{"formula": "zinc-blende SiGe", "sg": "F-43m", "case": "Tc on Si's site, an ordered alloy, charge 0, spin 1/2, about D2d symmetry, nucleus: Si with 4 Ge at 2.40 Å, 7.84 Å from the atom with the most spin, mean of 4 alike", "xc": "PBEsol on HSE06 geometries", "remark": "another electronic state than HSE06's; not a gapped ground state in this method; the isotropic part lacks core polarization", "isotropic part of the ²⁹Si hyperfine tensor [MHz]": -0.38, "silicon-29 dipolar hyperfine coupling constant (A∥ − A_iso)/2 [MHz]": -0.20}
{"formula": "Co(0001) surface, no adsorbates or surface termination groups", "case": "reaction TiCl3* → TiCl2* + Cl* (further dissociation; following TiCl4 → TiCl3* + Cl*; the grafted Ti is bonded to seven Co of the surface), surface cell area 0.84 nm²", "xc": "transition-state theory on r2SCAN+rVV10", "remark": "not checked against measurements", "decadic logarithm of the kinetic constant for passing over the barrier, k in s⁻¹, at 100 °C": 6.0, "decadic logarithm of the kinetic constant for passing over the barrier, k in s⁻¹, at 200 °C": 7.4, "decadic logarithm of the kinetic constant for passing over the barrier, k in s⁻¹, at 300 °C": 8.3, "decadic logarithm of the kinetic constant for passing over the barrier, k in s⁻¹, at 400 °C": 9.0}
{"formula": "a 2-atom Rh cluster on θ-TaN(0001), with a full layer of NH in the places of the next N", "case": "lowest form found, unreacted with the surface", "xc": "RPBE", "remark": "the same calculation in r2SCAN+rVV10 missed its lab check; a much lower form counts as reacted only by a slightly stretched bond; rests on an intact structure that is metastable against reacting with the surface; an idealized termination", "excess energy per atom relative to the bulk metal [eV]": 3.32, "energy released per atom on forming the adsorbed cluster from free gas-phase atoms (positive if exothermic) [eV]": 1.66}
{"formula": "amorphous phase of In-Ga-Zn-O with 2:1:2 cation stoichiometry", "case": "O atom (bonded to 1 In, 1 Ga and 1 Zn; 3.71 Å from the defect) at interstitial H (charge -1; as a hydroxyl; nearest metals Zn at 2.3 Å, Zn at 2.4 Å, In at 2.4 Å, Zn at 2.5 Å and Ga at 3.3 Å)", "xc": "DFT (r2SCAN)", "remark": "such values missed their lab check; a learned potential made the glass; it may ionize in a larger cell; metals trap two of the electrons, and in HSE06 such forms are almost never as stable as charge +1", "¹⁷O C_Q [MHz]": 5.71, "EFG asymmetry parameter η": 0.22}
{"formula": "OH-terminated α-Al2O3(0001) with a bridging OH density of 15.3 nm⁻²", "case": "ordered monolayer of the aminosilane C16H34F3NSi (O-H* + R-SiMe2(NMe2) → O-SiMe2R* + HNMe2, R = 12,12,12-trifluorododecyl), areal density 2.04 nm⁻², 2-molecule supercell", "xc": "rev-vdW-DF2", "remark": "this kind of calculation missed its lab check", "monolayer thickness (top atom of the uncoated surface to top atom of the molecules, excluding H) [Å]": 9.7}
{"formula": "2H-AlN", "case": "S-Ca pair (S_N–Ca_Al), charge state 0", "xc": "DFT (r2SCAN)", "mean Bader charge per atom for 3 N atoms lying 2.6 Å from the defect center [e]": -2.30, "mean Bader charge per atom for 3 Al atoms lying 2.8 Å from the defect center [e]": 2.38, "N Bader charge (one atom, 3.8 Å from the defect center) [e]": -2.38, "mean Bader charge per atom for 3 Al atoms lying 3.8 Å from the defect center [e]": 2.39, "mean Bader charge per atom for 3 N atoms lying 4.1 Å from the defect center [e]": -2.39, "Al Bader charge (one atom, 4.2 Å from the defect center) [e]": 2.40}
{"formula": "amorphous In-Zn-O with In:Zn = 2:1", "case": "O atom (of a hydroxyl; neighbours Zn at 1.93 Å (which has 4 O), Zn at 2.19 Å (5 O), In at 2.44 Å (6 O); H at 0.986 Å; 0.99 Å from the defect) at interstitial H (charge -1; as a hydroxyl; nearest metals Zn at 2.5 Å, Zn at 2.6 Å, In at 2.7 Å, In at 2.8 Å and In at 2.9 Å)", "xc": "HSE06 on r2SCAN geometries", "remark": "such values missed their lab check; a learned potential made the glass; metals trap two of the electrons, and in HSE06 such forms are almost never as stable as charge +1; includes a lasting rearrangement of the glass", "¹⁷O C_Q [MHz]": -4.42, "EFG asymmetry parameter η": 0.81}
{"formula": "single V atom adsorbed on Cu(111)", "xc": "r2SCAN+rVV10", "distance to the closest Cu atom at the transition state for the easiest surface hop [Å]": 2.43, "height h at the TS of the most favorable hop, above the top atom of the clean surface [Å]": 1.96, "Bader charge at the saddle point of the lowest-barrier hop [e]": 0.73, "adatom spin moment magnitude (Hirshfeld) at the lowest-barrier hopping saddle point [μB]": 3.27}
{"formula": "w-Zn0.67Mg0.33O:Ca with Ca at 8.33% of cation sites", "case": "unstressed, disorder represented by a single Zn28Mg16Ca4O48 quasirandom cell", "xc": "HSE06 on r2SCAN+rVV10 geometries", "remark": "this method missed its lab check", "computed bandgap (counting any defect levels) [eV]": 3.47}
{"formula": "AlCl3* on Al-terminated Al3Ta(110) precovered with 17.2 Al*/nm²", "case": "1.4 nm² surface supercell", "xc": "rev-vdW-DF2", "shortest bond between an Al atom of the adsorbate and an Al atom of the surface [Å]": 2.75, "closest Cl(ads)–Al(surf) contact [Å]": 2.40, "longest Al–Cl bond in the adsorbed species [Å]": 2.33}
{"formula": "clean β-Si3N4(0001) surface", "case": "Cl atom (bonded to Ta; Cl-Ta 2.22 Å) of intact adsorbed TaCl5, adsorbate coverage of 0.67 per nm²", "xc": "PBEsol ΔSCF on r2SCAN+rVV10 geometries", "remark": "its lab check passed, but had no case like this; the surface is metastable, as it has a lower form; partly dissociated, with a bond stretched by over 18%; less sure, as electrons probably drifted into a level that the hole pulls down", "Cl 2p3/2 core-level binding energy (CLBE, from the surface's pre-adsorption vacuum level, aligned to one measured peak) [eV]": 205.41}
{"formula": "gaseous FeCpEt(CO)2⁻", "case": "anion of: dicarbonyl(cyclopentadienyl)(ethyl)iron", "xc": "ωB97M-V//ωB97X-D3(BJ)", "spin multiplicity of the lowest electronic state": 2}
{"formula": "tetragonal GeO2", "case": "Zn on the Ge site (Zn_Ge), total magnetic moment 1 μB for q = -1 and 0 μB for q = -2", "xc": "hybrid DFT (HSE06)", "remark": "such barriers missed their lab check, and real ones can be far lower", "Eb,n (classical, CC diagram, q = -1 before capture) [eV]": 1.23, "Marcus electron-capture barrier, q = -1 [eV]": 1.49, "Marcus-theory energy barrier to hole capture, initial charge -2 [eV]": 0.03}
{"formula": "gas-phase reaction Ag(iPr-amd) + H2O → Ag(OH) + HiPr-amd", "case": "iPr-amd: N,N'-diisopropylacetamidinato", "xc": "transition-state theory on CCSD(T)//PBE0-D3(BJ)", "remark": "not checked against measurements; the saddle lies below the separated products; the reactants first form a complex; the barrier from the reactants' complex may be much higher", "common logarithm of the pseudo-unimolecular rate constant in s⁻¹ at 200 °C with the co-reactant at 100 Pa": 1.0, "common logarithm of the pseudo-unimolecular rate constant in s⁻¹ at 300 °C with the co-reactant at 100 Pa": 2.3}
{"formula": "gaseous Cu(P(CH3)3)(CH3O)", "xc": "ωB97X-D3(BJ)", "dipole moment [D]": 8.01}
{"formula": "reactant-side complex (gas-phase protolysis, Ti(CH3O)I3 + CH3OH → Ti(CH3O)2I2 + HI)", "case": "S = 0", "xc": "ωB97M-V//ωB97X-D3(BJ)", "remark": "not checked against measurements", "ΔH(298 K) relative to separated reactants [kJ mol⁻¹]": -61.2}
{"formula": "reduced-density amorphous InGaZnO4 (ρ = 4.75 g cm⁻³)", "case": "O atom (bonded to 2 In and 1 Zn; 2.97 Å from the defect) at an O vacancy (charge 0; the missing O was bonded to 2 In and 1 Ga; nearest metals Ga at 1.4 Å, In at 2.0 Å, In at 2.0 Å, Ga at 3.1 Å and Zn at 3.1 Å)", "xc": "DFT (r2SCAN)", "remark": "not checked against measurements; a learned potential made the glass; with the core hole its sign may differ", "initial-state O 1s core-level binding energy shift relative to the O average in the defect-free film [eV]": -0.44, "initial-state chemical shift of the O 1s XPS binding energy from the same atom's defect-free value [eV]": 0.14}
{"formula": "Ge(100)-(2×1) slab, one SH plus one H per dimer, every SH on the same row side", "case": "etch step (*Ge)2(*GeH)Ge(SH) + HF(g) + HF(g) → (*Ge)2GeF(SH) + *GeH2 + HF(g) (HF breaking the Ge-Ge dimer bond, with a second HF as the proton's relay), site Ge starting with bonds to S at 2.26 Å and to Ge at 2.45, 2.46, 2.50 Å, 1.28 nm² cell", "xc": "transition-state theory on HSE06-D3(BJ)//r2SCAN+rVV10 with a ωB97M-V cluster correction", "remark": "r2SCAN+rVV10 missed its lab check on barriers; the relay never takes the proton", "log10 of the unimolecular rate constant in s⁻¹ at 25 °C, adsorbed state to transition state": -15.5, "log10 of the unimolecular rate constant in s⁻¹ at 250 °C, adsorbed state to transition state": -3.1, "log10 of the unimolecular rate constant in s⁻¹ at 600 °C, adsorbed state to transition state": 3.5}
{"formula": "ScAl7N8", "sg": "Cm", "case": "Ag interstitial (Ag_i), ordered alloy, elemental reference states for all atomic chemical potentials", "xc": "rev-vdW-DF2 with HSE06 band edges", "remark": "a lower state may be missing; not checked against measurements", "defect formation energy E^f for a mid-gap Fermi level [eV]": 5.91, "equilibrium charge state for a mid-gap Fermi level [e]": 1}
{"formula": "the aqueous cleavage of the Si-O bond of Si(C6H5)(OH)2-OSiH3 (a cluster model of a low-k film or a silane's monolayer) by acid hydrolysis with H3O⁺", "case": "3 further explicit waters, etchant at 1 mol/L, an alternative to the lowest path found, direct path with no adduct", "xc": "r2SCAN-D4/SMD//B3LYP-D4", "remark": "this method missed its lab check; probably too high, as the hydronium must stay beside the bond", "Gibbs energy of activation at 25 °C taken as the largest increase from the reactants or any preceding minimum [kJ mol⁻¹]": 86.6}
{"formula": "diffusion of the pair of substitutional Cr and a vacancy on Ni sites along the Σ3 (111)[1-10] symmetric tilt grain boundary in CsCl-type NiAl", "xc": "RPBE", "remark": "not checked against measurements", "defect segregation energy with respect to bulk NiAl (negative = bound) [eV]": -0.46}
{"formula": "SiC", "sg": "F-43m", "case": "stretched along [211], otherwise unconstrained", "xc": "DFT (r2SCAN)", "transverse strain along [01-1] at 1% tensile strain [%]": -0.2, "transverse strain along [01-1] at 2.5% tensile strain [%]": -0.4, "transverse strain along [01-1] at 5% tensile strain [%]": -0.8, "transverse strain along [01-1] at 7.5% tensile strain [%]": -1.0, "transverse strain along [01-1] at 10% tensile strain [%]": -1.2, "transverse strain along [01-1] at 12.5% tensile strain [%]": -1.3}
{"formula": "reaction Ru(C6H6)(chd)* + O* → Ru(cyclo[CCHCHCHCHCH])(chd)* + OH* on Ru(0001) precovered with 7.5 O per nm²", "case": "1.59 nm² cell, chd: 1,3-cyclohexadiene", "xc": "optB88-vdW//rev-vdW-DF2", "remark": "the same calculation in rev-vdW-DF2 missed its lab check on clean surfaces' barriers; a lower path, on which other bonds change too, may exist; the clean surface's cell may differ in width", "ETS(covered) − ETS(clean), both relative to the gas phase [eV]": 0.90}
{"formula": "the reaction SiClCH3* → SiCH3* + Cl* on Mo/Si-terminated tetragonal MoSi2(110)", "xc": "RPBE//rev-vdW-DF2", "remark": "not checked against measurements", "ΔEr (each adsorbed species calculated separately) [eV]": -0.36}
{"formula": "Ti–N bond scission in Ti(OH)3-NHTi(OH)3 (oxidized Ti nitride surface cluster) by aqueous H2O2 with retention of the O–O bond", "case": "with 3 extra explicit water molecules and 1 M etchant, route where the new group first attaches to the metal", "xc": "r2SCAN-D4/SMD//B3LYP-D4", "remark": "this method missed its lab check; the metal has fewer neighbors than in many solids, so may react far more easily than its film; the metal may hold too few waters; ωB97M-V's barriers on metals are below measured ones; forms with a further bridge, which can be much lower, were left out", "Gibbs energy of activation at 25 °C taken as the largest increase from the reactants or any preceding minimum [kJ mol⁻¹]": 28.8, "log₁₀(k_TST/s⁻¹) per bond (25 °C, [etchant] = 1 M)": 7.8}
{"formula": "ferroelectric LiTaO3", "case": "Pt interstitial (Pt_i)", "xc": "hybrid DFT (HSE06)", "remark": "a lower state may be missing; a further charge may be stable; this method missed its lab check", "lowest thermodynamically stable charge state [e]": -2}
{"formula": "polar Pca2₁ phase of Hf0.5Zr0.5O2 with 12.5 cat.% Ti", "case": "(111) film, +2% biaxial strain, Hf14Zr14Ti4O64 SQS cell, homogeneous polarization switching with polar and spacer layers interchanged", "xc": "r2SCAN+rVV10", "average anion displacement relative to the cations [Å]": 0.434, "effective charge per anion over the polarisation reversal path [e]": -1.92}
{"formula": "monoclinic HfO2", "case": "vacancy-Nb pair (V_O–Nb_Hf), charge 0, spin 1/2, on the O site with 4 Hf at a mean 2.20 Å, about C1 symmetry, nucleus: Nb with 6 O at 2.04 to 2.24 Å, part of the defect and with the most spin", "xc": "hybrid DFT (HSE06)", "remark": "not checked against measurements", "nuclear quadrupole coupling constant for niobium-93 [MHz]": -93.2, "EFG asymmetry parameter η": 0.15}
{"formula": "amorphous phase of Si4O5N2", "case": "reaction Si-N + HCl → Si-Cl + H-N of one molecule with one Si-N bond, at one 1.84 Å bond picked for a low product, with the attacked Si bonded to 3 O and 1 N, and the leaving N to 3 Si at angles of 110° and 142° to the bond, at the transition state", "xc": "r2SCAN+rVV10", "remark": "a learned potential made the glass", "wavenumber of the imaginary mode with the remaining glass immobilised [cm^-1]": 223, "interatomic distance from the attacked Si center to the leaving-group N [Å]": 2.03, "Si···Cl separation of the attacked centre and the guest molecule's Cl [Å]": 2.47, "separation between the incoming molecule's Cl and the transferred H [Å]": 1.30, "interatomic distance between the departing N and the migrating H [Å]": 1.84}
{"formula": "c(4×4)α reconstruction of clean GaAs(001)", "case": "reaction Si2H6(g) → SiH3* + SiH3* (dissociative adsorption; SiH3 goes to the Ga atom and SiH3 to the As atom) at the two atoms of one dimer (bare Ga and bare As), site: central dimer of a block, cell area: 1.28 nm²", "xc": "transition-state theory on r2SCAN+rVV10", "remark": "this method missed its lab check on barriers", "log10 of the reaction rate per free site in s⁻¹ from the gas at 1 Torr and 400 °C": -3.5, "log10 of the reaction rate per free site in s⁻¹ from the gas at 1 Torr and 550 °C": -2.4, "log10 of the reaction rate per free site in s⁻¹ from the gas at 1 Torr and 700 °C": -1.7, "log10 of the rate coefficient in s⁻¹ for crossing the barrier out of the adsorbed state at 400 °C": 3.7, "log10 of the rate coefficient in s⁻¹ for crossing the barrier out of the adsorbed state at 550 °C": 5.4, "log10 of the rate coefficient in s⁻¹ for crossing the barrier out of the adsorbed state at 700 °C": 6.5}
{"formula": "bare anatase TiO2(101)", "case": "surface Ti atom (bonded to 5 O, and to N of the adsorbate; 0.7 Å below the adsorbate-free surface's top heavy atom; one of 2 alike) beside intact adsorbed SiMe2(NMe2)2, coverage 0.86 per nm²", "xc": "r2SCAN on r2SCAN+rVV10 geometries", "remark": "less sure, as electrons probably drifted into a level that the hole pulls down", "Ti Bader charge (core-hole state, incl. hole charge) [e]": 2.06}
{"formula": "bilayer of PtSSe (S-Pt-Se from the bottom) on GaS sliding from AbbA BaC to AbbA CbA stacking", "case": "site letters run upward, cations lowercase and anions uppercase, layers constrained to equal in-plane lattice constants", "xc": "r2SCAN+rVV10", "remark": "not checked against measurements; the shear stress is rough", "peak interlayer shear stress (out of AbbA CbA stacking) [MPa]": 425}